DFT results

When CuCa₂O₂F₂ (space group I4/mmm) is calculated with r²SCAN, the m*_DOS (electrons) is 2.6 m₀, the N_c at 300 K is 1e+20 per cm³, the CB1–CB2 separation within the CBM spin channel is 4.69 eV, the effective mass (holes) is 0.46 m₀, the m_h* (DOS) is 2.7 m₀ and the 300 K effective density of valence-band states N_V is 1.1e+20 per cm³. When TlSbAs₂O₈ (space group P3̄) is calculated with r²SCAN, the m*_DOS (electrons) is 0.90 m₀, the N_c at 300 K is 2.2e+19 per cm³, the energy separation to the next conduction band is 1.88 eV, the effective mass (holes) is 4.1 m₀, the m_h* (DOS) is 7.7 m₀ and the 300 K effective density of valence-band states N_V is 5.4e+20 per cm³. We ran r²SCAN on t-HfO₂ and found that its m*_DOS (electrons) is 1.2 m₀, its N_c at 300 K is 3.3e+19 per cm³, its energy separation to the next conduction band is 0.00 eV, its effective mass (holes) is 1.9 m₀, its m_h* (DOS) is 7.0 m₀ and its 300 K effective density of valence-band states N_V is 4.6e+20 per cm³. We ran r2SCAN+U on CoCmO₃ (space group R3̄c) and found that its m*_DOS (electrons) is 2.3 m₀, its N_c at 300 K is 8.8e+19 per cm³, its CB1–CB2 separation within the CBM spin channel is 0.00 eV, its effective mass (holes) is 4.5 m₀, its m_h* (DOS) is 11 m₀ and its 300 K effective density of valence-band states N_V is 9.1e+20 per cm³. When Li5CoN2Br (space group P4/mmm) is calculated with r²SCAN, the m*_DOS (electrons) is 1.9 m₀, the N_c at 300 K is 6.5e+19 per cm³, the CB1–CB2 separation within the CBM spin channel is 1.11 eV, the effective mass (holes) is 3.1 m₀, the m_h* (DOS) is 5.4 m₀ and the 300 K effective density of valence-band states N_V is 3.1e+20 per cm³. When PbFeO4 (space group P2/c) is calculated with r2SCAN+U, the m*_DOS (electrons) is 1.9 m₀, the N_c at 300 K is 6.5e+19 per cm³, the CB1–CB2 separation within the CBM spin channel is 0.46 eV, the effective mass (holes) is 4.3 m₀, the m_h* (DOS) is 7.0 m₀ and the 300 K effective density of valence-band states N_V is 4.6e+20 per cm³. We ran r2SCAN+U on VZrF₆ (space group Fm3̄m) and found that its m*_DOS (electrons) is 5.0 m₀, its N_c at 300 K is 2.8e+20 per cm³, its CB1–CB2 separation within the CBM spin channel is 0.07 eV, its effective mass (holes) is 12 m₀, its m_h* (DOS) is 16 m₀ and its 300 K effective density of valence-band states N_V is 1.6e+21 per cm³. We ran r2SCAN+rVV10 on Na₄SiSe₄ (space group Pnma) and found that its m*_DOS (electrons) is 0.28 m₀, its N_c at 300 K is 3.8e+18 per cm³, its energy separation to the next conduction band is 0.50 eV, its effective mass (holes) is 2.2 m₀, its m_h* (DOS) is 2.4 m₀ and its 300 K effective density of valence-band states N_V is 9.1e+19 per cm³. When Fr2KGaCl6 (space group Fm-3m) is calculated with r2SCAN+rVV10, the m*_DOS (electrons) is 0.57 m₀, the N_c at 300 K is 1.1e+19 per cm³, the energy separation to the next conduction band is 2.13 eV, the effective mass (holes) is 3.4 m₀, the m_h* (DOS) is 11 m₀ and the 300 K effective density of valence-band states N_V is 9.7e+20 per cm³. We ran r2SCAN+rVV10 on K2Ce2NpS6 (space group C2/m) and found that its m*_DOS (electrons) is 16 m₀, its N_c at 300 K is 1.5e+21 per cm³, its CB1–CB2 separation within the CBM spin channel is 0.00 eV, its energy separation to the opposite-spin conduction band minimum is 0.70 eV, its effective mass (holes) is 27 m₀ and its m_h* (DOS) is 10 m₀. We ran r²SCAN on RbGe2N3 (space group Cmc21) and found that its m*_DOS (electrons) is 0.23 m₀, its N_c at 300 K is 2.7e+18 per cm³, its energy separation to the next conduction band is 1.89 eV, its effective mass (holes) is 1.6 m₀, its m_h* (DOS) is 1.7 m₀ and its 300 K effective density of valence-band states N_V is 5.7e+19 per cm³. We ran r²SCAN on tetragonal NbDyO₄ and found that its m*_DOS (electrons) is 9.2 m₀, its N_c at 300 K is 7e+20 per cm³, its energy separation to the next conduction band is 0.00 eV, its effective mass (holes) is 2.8 m₀, its m_h* (DOS) is 5.3 m₀ and its 300 K effective density of valence-band states N_V is 3.1e+20 per cm³.